| formula | case | theory | remark | O-O bond length in the molecule [Å] | maximum atomic displacement Δr_max within the membrane [Å] | net magnetic moment [μB] |
|---|---|---|---|---|---|---|
| one O2 molecule on free-standing monolayer 1H-MoS2 with one S vacancy in the upper face | in its physisorption well on the upper side | r2SCAN+rVV10 | the molecule can also react with the sheet | 1.226 | 0.00 | 2 |